[DFT-PBEsol] Mn1 Nb1 Si1 [P-62m]: formation energy per atom = -0.63 eV/atom
[DFT-PBE] Ir1 Ni3 Si8 [Cmmm]: formation energy per atom = -0.38 eV/atom
[SevenNet-0 (machine-learned potential)] Au4 Y3 [R-3]: formation energy per atom = -0.91 eV/atom
[DFT-PBEsol] Cu1 Ir2 [I4/mcm]: formation energy per atom = 0.43 eV/atom
[PET-OMat-S (machine-learned potential)] Fe1 Nb2 Ni1 S2 [Pm] (remark: doubtful: it relaxed to a cell whose proportions differ from the given one's by over 8%): formation energy per atom = -0.39 eV/atom
[DFT-PBEsol] F5 Ge2 O1 [C2/m]: formation energy per atom = -2.22 eV/atom
[PET-OMat-S (machine-learned potential)] Ge5 Hf1 N8 [Pm]: formation energy per atom = -0.29 eV/atom
[DFT-PBE] Cu1 In1 O6 Si2 [C2/c]: formation energy per atom = -1.93 eV/atom
[PET-OMat-S (machine-learned potential)] Co4 Ni3 Si4 Ta1 [Pm]: formation energy per atom = -0.42 eV/atom
[DFT-PBEsol] Ag1 Al1 Cu2 [F-43m]: formation energy per atom = -0.08 eV/atom
[DFT-r2SCAN] Al1 Ga1 O6 Sc2 [R3]: formation energy per atom = -3.25 eV/atom
[DFT-PBE] ordered Ta0.4Nb0.6P [P-6m2]: formation energy per atom = -1.00 eV/atom